{"formula": "monoclinic La₂Y₃LuO₉", "sg": "Cm", "case": "-2% equibiaxial strain in (100)", "xc": "SevenNet-0 (machine-learned potential)", "ΔE vs. the undeformed cell [meV atom⁻¹]": 8.605, "⟨σ∥⟩ (tension positive) [GPa]": -4.668}
{"formula": "romarchite (SnO)", "case": "+2% biaxial strain in (001), no Poisson relaxation", "xc": "rVV10", "ΔE vs. the undeformed cell [meV atom⁻¹]": 7.521, "⟨σ∥⟩ (tension positive) [GPa]": 3.073}
{"formula": "tetragonal W₃MoO₁₂", "sg": "P4", "case": "uniaxial [001] strain of -1%", "xc": "SevenNet-0 (machine-learned potential)", "ΔE vs. the undeformed cell [meV atom⁻¹]": 0.873, "σ_uniaxial (tensile > 0) [GPa]": -1.996}
{"formula": "trigonal Sn₃Se₄Te₂", "sg": "P3̄m1", "case": "-2% equibiaxial strain in (0001)", "xc": "PBE+D3(BJ)", "ΔE vs. the undeformed cell [meV atom⁻¹]": 6.484, "⟨σ∥⟩ (tension positive) [GPa]": -1.956}
{"formula": "Ge2BiSb3Te8", "case": "sheet, +2.25% biaxial strain in its plane", "xc": "PBE", "ΔE vs. the undeformed cell [meV atom⁻¹]": 6.912, "average in-plane stress (tensile positive) [N/m]": 2.119}
{"formula": "monoclinic CdZn₅S₆", "sg": "Cm", "case": "+2.4% biaxial strain in (100), no Poisson relaxation", "xc": "Stillinger-Weber (force field)", "ΔE vs. the undeformed cell [meV atom⁻¹]": 12.48, "⟨σ∥⟩ (tension positive) [GPa]": 3.951}
{"formula": "Zn4S3Te", "sg": "Cm", "case": "-3% biaxial strain in the (001) plane", "xc": "SevenNet-0 (machine-learned potential)", "ΔE vs. the undeformed cell [meV atom⁻¹]": 10.88, "⟨σ∥⟩ (tension positive) [GPa]": -2.629}
{"formula": "monoclinic Mg₂CdZnO₄", "sg": "C2/m", "case": "-2% equibiaxial strain in (100)", "xc": "LDA", "remark": "doubtful: it includes the strain energy of another functional's geometry", "ΔE vs. the undeformed cell [meV atom⁻¹]": 2.095}
{"formula": "trigonal GaAlPSb", "sg": "P3m1", "case": "+1% equibiaxial strain in (0001)", "xc": "PBEsol", "ΔE vs. the undeformed cell [meV atom⁻¹]": 1.747, "⟨σ∥⟩ (tension positive) [GPa]": 1.283}
{"formula": "trigonal Nb₄V₂C₃N₃", "sg": "P3m1", "case": "+3% equibiaxial strain in (112̄0)", "xc": "PET-OMat-S (machine-learned potential)", "ΔE vs. the undeformed cell [meV atom⁻¹]": 21.21, "⟨σ∥⟩ (tension positive) [GPa]": 9.715}
{"formula": "MgZn3O4", "sg": "P3m1", "case": "+2.4% biaxial strain in the (0001) plane, other dimensions held", "xc": "rigid-ion Morse (force field)", "ΔE vs. the undeformed cell [meV atom⁻¹]": 13.13, "⟨σ∥⟩ (tension positive) [GPa]": 7.048}
{"formula": "hexagonal TiCo₆Ge₆", "sg": "P6/mmm", "case": "-3% equibiaxial strain in (0001)", "xc": "MACE-MPA-0 (machine-learned potential)", "ΔE vs. the undeformed cell [meV atom⁻¹]": 29.14, "⟨σ∥⟩ (tension positive) [GPa]": -12.44}
{"formula": "trigonal TaWN₂", "sg": "P3m1", "case": "+1% equibiaxial strain in (112̄0)", "xc": "PET-OMat-S (machine-learned potential)", "ΔE vs. the undeformed cell [meV atom⁻¹]": 2.577, "⟨σ∥⟩ (tension positive) [GPa]": 3.503}
{"formula": "monoclinic In₂Ga₃AlN₆", "sg": "Cm", "case": "-1.2% equibiaxial strain in (100)", "xc": "MACE-MPA-0+D3(BJ) (machine-learned potential)", "ΔE vs. the undeformed cell [meV atom⁻¹]": 3.039, "⟨σ∥⟩ (tension positive) [GPa]": -3.303}
{"formula": "orthorhombic ZnGeN₂", "sg": "Pna2₁", "case": "+2% biaxial strain in (001), no Poisson relaxation", "xc": "MACE-MPA-0 (machine-learned potential)", "ΔE vs. the undeformed cell [meV atom⁻¹]": 12.15, "⟨σ∥⟩ (tension positive) [GPa]": 7.801}
{"formula": "tetragonal AgCuGa₂Se₄", "sg": "I4̄", "case": "+2% equibiaxial strain in (001)", "xc": "PBEsol", "ΔE vs. the undeformed cell [meV atom⁻¹]": 3.774, "⟨σ∥⟩ (tension positive) [GPa]": 1.295}
{"formula": "wurtzite BN", "case": "+1.5% equibiaxial strain in (0001)", "xc": "PET-OMAD-S (machine-learned potential)", "ΔE vs. the undeformed cell [meV atom⁻¹]": 8.245, "⟨σ∥⟩ (tension positive) [GPa]": 14.46}
{"formula": "high quartz (SiO₂)", "case": "+3% [112̄0]/[11̄00] shear strain", "xc": "PET-OMAD-S (machine-learned potential)", "ΔE vs. the undeformed cell [meV atom⁻¹]": 2.023, "shear stress σs [GPa]": 1.558}
{"formula": "TiPdGe", "sg": "P-62m", "case": "-3% uniaxial strain along [11-20], other dimensions held", "xc": "CHGNet 0.3.0 (machine-learned potential)", "ΔE vs. the undeformed cell [meV atom⁻¹]": 8.063, "σ_uniaxial (tensile > 0) [GPa]": -5.571}
{"formula": "Pt2AuAg", "sg": "P2/m", "case": "+1.8% shear strain between [010] and [001]", "xc": "PET-MAD-S 1.6 (machine-learned potential)", "ΔE vs. the undeformed cell [meV atom⁻¹]": 0.491, "shear stress σs [GPa]": 0.546}
{"formula": "tetragonal HfZrGe₂O₈", "sg": "I4̄", "case": "+2.25% equibiaxial strain in (100)", "xc": "SevenNet-l3i5 (machine-learned potential)", "ΔE vs. the undeformed cell [meV atom⁻¹]": 10.81, "⟨σ∥⟩ (tension positive) [GPa]": 7.002}
{"formula": "ScAlO₃ perovskite", "case": "+3% strain along the [001] axis, no transverse cell relaxation", "xc": "MACE-MPA-0 (machine-learned potential)", "ΔE vs. the undeformed cell [meV atom⁻¹]": 9.457, "σ_uniaxial (tensile > 0) [GPa]": 10.47}
{"formula": "orthorhombic Tl₂ClI", "sg": "Amm2", "case": "-0.8% equibiaxial strain in (001)", "xc": "rev-vdW-DF2", "ΔE vs. the undeformed cell [meV atom⁻¹]": 0.701, "⟨σ∥⟩ (tension positive) [GPa]": -0.355}
{"formula": "Pt5S7Se3", "sg": "P3m1", "case": "+1.6% uniaxial strain along [1-100]", "xc": "rev-vdW-DF2", "ΔE vs. the undeformed cell [meV atom⁻¹]": 2.130, "σ_uniaxial (tensile > 0) [GPa]": 2.245}
{"formula": "Ni2Ge", "sg": "P63/mmc", "case": "+2% biaxial strain in the (0001) plane, other dimensions held", "xc": "PET-MAD-S 1.6 (machine-learned potential)", "ΔE vs. the undeformed cell [meV atom⁻¹]": 13.40, "⟨σ∥⟩ (tension positive) [GPa]": 8.826}
{"formula": "monoclinic Ga₃AlO₆", "sg": "Cm", "case": "uniaxial [001] strain of -0.75%", "xc": "PBE", "ΔE vs. the undeformed cell [meV atom⁻¹]": 0.446, "σ_uniaxial (tensile > 0) [GPa]": -1.732}
{"formula": "Mg2Zn3O5", "sg": "Imm2", "case": "-1.5% uniaxial strain along [100]", "xc": "PBEsol", "ΔE vs. the undeformed cell [meV atom⁻¹]": 1.048, "σ_uniaxial (tensile > 0) [GPa]": -1.802}
{"formula": "rhombohedral Bi₈Te₉", "sg": "R3̄m", "case": "+2.25% strain along the [112̄0] axis, no transverse cell relaxation", "xc": "PBE+D3(BJ)", "ΔE vs. the undeformed cell [meV atom⁻¹]": 3.832, "σ_uniaxial (tensile > 0) [GPa]": 1.581}
{"formula": "tetragonal FePtNi₆", "sg": "P4/mmm", "case": "uniaxial [001] strain of -0.75%", "xc": "EAM (force field)", "ΔE vs. the undeformed cell [meV atom⁻¹]": 0.165, "σ_uniaxial (tensile > 0) [GPa]": -0.615}
{"formula": "monoclinic GeSi₅N₈", "sg": "Pm", "case": "+2% biaxial strain in (001), no Poisson relaxation", "xc": "r2SCAN", "remark": "doubtful", "ΔE vs. the undeformed cell [meV atom⁻¹]": 15.04}
{"formula": "rhombohedral MgCdSn₂O₆", "sg": "R3", "case": "-1% equibiaxial strain in (0001)", "xc": "SevenNet-0+D3(BJ) (machine-learned potential)", "ΔE vs. the undeformed cell [meV atom⁻¹]": 2.258, "⟨σ∥⟩ (tension positive) [GPa]": -2.949}
{"formula": "hexagonal Ta₂NbV₃N₆", "sg": "P6̄", "case": "+3% biaxial strain in (0001), no Poisson relaxation", "xc": "r2SCAN", "ΔE vs. the undeformed cell [meV atom⁻¹]": 40.83, "⟨σ∥⟩ (tension positive) [GPa]": 19.90}